Compound	Space group	Method	Strong optical absorption onset E_onset at 10 μm⁻¹ [eV]	Optical reflectivity at a wavelength of 589 nm [%]	Index of refraction n for 589 nm light	589 nm extinction coefficient	Index of refraction n for 193 nm light	193 nm extinction coefficient
Li10CuAgO8	C2/m	mBJ	2.788	13.15	2.138	0.000	1.416	0.048